Formula  Symmetry  Method  Electron effective mass m* [m₀]
Cs2Pb2Cl5Br  Cmmm  DFT (LDA)  0.27